r²SCAN predicts that an O atom (bonded to 2 In, 1 Ga and 1 Zn; 3.42 Å from the defect) at an O vacancy holding one H (charge -1; as H on metal; the missing O was bonded to 1 In, 1 Ga and 1 Zn; nearest metals In at 1.8 Å, Zn at 1.9 Å, Ga at 2.1 Å, In at 2.7 Å and In at 3.5 Å) in amorphous InGaZnO4 (remark: such values missed their lab check; a learned potential made the glass; it may ionize in a larger cell; metals trap two of the electrons, and in HSE06 such forms are almost never as stable as charge +1) has a C_Q (e²qQ/h) of ¹⁷O of 2.80 MHz and an electric field gradient asymmetry parameter of 0.41.